Computed values

Calculations on a Zn atom (bonded to 4 O; 3.47 Å from the defect) at interstitial H (charge -1; as H on metal; nearest metals Zn at 1.7 Å, In at 2.1 Å, Zn at 2.3 Å, Ga at 2.6 Å and In at 3.2 Å) in amorphous In-Ga-Zn oxide (In:Ga:Zn = 1:1:2) with r2SCAN meta-GGA (remark: not checked against measurements; a learned potential made the glass; usually not the lowest form at this charge; without the cell's charged background, about 0.2 eV higher per unit of positive charge; with the core hole its sign may differ) yield an initial-state Zn 1s binding-energy shift (relative to its element's mean in the defect-free film) of -0.57 eV and an initial-state Zn 1s binding-energy shift (relative to the same atom without the defect) of -0.05 eV.
With r2SCAN meta-GGA, we obtain for a Zn atom (bonded to 4 O; 2.87 Å from the defect) at an O vacancy (charge +2; the missing O was bonded to 2 In and 1 Zn; nearest metals In at 2.1 Å, Zn at 2.2 Å, In at 2.3 Å, Zn at 2.9 Å and In at 2.9 Å) in amorphous indium zinc oxide with an atomic In:Zn ratio of 1:1 (remark: not checked against measurements; a learned potential made the glass; without the cell's charged background, about 0.2 eV higher per unit of positive charge; with the core hole its sign may differ) an initial-state Zn 1s binding-energy shift (relative to its element's mean in the defect-free film) of -0.05 eV and an initial-state Zn 1s binding-energy shift (relative to the same atom without the defect) of 0.27 eV.
With r2SCAN meta-GGA, we obtain for a Zn atom (bonded to 4 O; 3.75 Å from the defect) at an O vacancy (charge +2; the missing O was bonded to 1 In, 1 Ga and 1 Zn; nearest metals In at 2.4 Å, Zn at 2.5 Å, Ga at 3.0 Å, Ga at 3.4 Å and Zn at 3.8 Å) in amorphous InGaZnO4 of low density (4.75 g/cm³) (remark: not checked against measurements; a learned potential made the glass; includes a lasting rearrangement of the glass; without the cell's charged background, about 0.2 eV higher per unit of positive charge; with the core hole its sign may differ) an initial-state Zn 1s binding-energy shift (relative to its element's mean in the defect-free film) of -0.28 eV and an initial-state Zn 1s binding-energy shift (relative to the same atom without the defect) of -0.34 eV.
Calculations on a Zn atom (bonded to 3 O; to 4 O without the defect; 1.34 Å from the defect) at an O vacancy holding one H (charge -1; as H on metal; the missing O was bonded to 4 Zn; nearest metals Zn at 1.3 Å, Zn at 1.7 Å, Zn at 1.7 Å, Zn at 2.8 Å and In at 3.3 Å) in amorphous indium zinc oxide with an atomic In:Zn ratio of 1:3 with r2SCAN meta-GGA (remark: not checked against measurements; a learned potential made the glass; it may ionize in a larger cell; metals trap two of the electrons, and in HSE06 such forms are almost never as stable as charge +1; includes a lasting rearrangement of the glass; without the cell's charged background, about 0.2 eV higher per unit of positive charge; with the core hole its sign may differ) yield an initial-state Zn 1s binding-energy shift (relative to its element's mean in the defect-free film) of 0.65 eV and an initial-state Zn 1s binding-energy shift (relative to the same atom without the defect) of 0.67 eV.